Simulation summary

formula	system	method	remark	result
amorphous Sc0.5Ti0.5O1.27N0.32/monolayer WS2 interface	-	r2SCAN with hybrid band edges	a learned potential made the glass; this method failed its lab check	conduction band offset Ec(Sc0.5Ti0.5O1.27N0.32) − Ec(WS2) 0.72 eV; valence band offset Ev(WS2) − Ev(Sc0.5Ti0.5O1.27N0.32) 1.196 eV
Na(110) on top of BN(0001) (layered boron nitride structure)	-	r2SCAN+rVV10	-	interfacial separation 4.08 angstrom
Hf2Te(001)/rhombohedral InSe(0001)	-	r2SCAN+rVV10	-	d_min (film–substrate) 2.62 angstrom; interface dipole (ID) -1.22 eV
Pd13Te3(100)/ScPd3(100)	-	r2SCAN+rVV10	-	work of interfacial separation 3.42 J/m²; d_min (film–substrate) 2.69 angstrom; contact potential 0.62 eV
Mo(110) on HfO2(210) (polar orthorhombic hafnia structure)	-	r2SCAN+rVV10 with HSE06 band edges	-	Schottky barrier to the conduction band 2.22 eV
CoSi/Si(001), with Pd segregated at the interface	-	r2SCAN with HSE06 band edges	this method failed its lab check	Schottky barrier to the conduction band 0.64 eV; Schottky barrier to the valence band 0.48 eV
AgAlS2(103)/CuGaSe2(103)	-	r2SCAN+rVV10	-	work of separation (WoS) 1.69 J/m²; closest approach of atoms across the junction 2.29 angstrom; interfacial dipole step Δ_dip 0.61 eV
crystalline TaC gate electrode on amorphous HfO2	-	r2SCAN with HSE06 band edges	a learned potential made the glass; doubtful	Schottky barrier to the valence band 4.036 eV
TiSi2 on InGaAs2(001)	-	r2SCAN with HSE06 band edges	this method failed a lab check: a barrier's change between two contacts on one III–V crystal; this method failed a lab check: a barrier's change between two nitrides or other such compounds on Si or Ge	Schottky barrier to the conduction band -0.07 eV; Schottky barrier to the valence band 0.59 eV
Ir(001) on top of Sc2O3(110) (bixbyite type)	-	r2SCAN+rVV10	this method failed a lab check: a work of adhesion's change between two substrates	work of separation (WoS) 1.73 J/m²; interfacial work of adhesion (bounded above by 2γ of the metal) 1.73 J/m²; Young's contact angle 121 °
F-43m BAs(110) on P-4m2 Ga2AsP(100) [zincblende (110)]	-	r2SCAN+rVV10 with HSE06 band edges	-	valence band offset Ev(BAs) − Ev(Ga2AsP) 0.12 eV; conduction band offset Ec(BAs) − Ec(Ga2AsP) 0.12 eV
H interstitial at the Sc3Si5(11-20)/Si(001) interface	1.12 x 10^14 cm^-2	r²SCAN	an idealized interface; this method failed its lab check	segregation energy from bulk Si -1.64 eV; ΔE_seg (Sc3Si5 bulk → interface) -0.08 eV; ΔE for impurity transfer (bulk Si → bulk Sc3Si5) -1.56 eV; electron barrier change due to interface doping, ΦBn(doped) − ΦBn(clean) 0.00 eV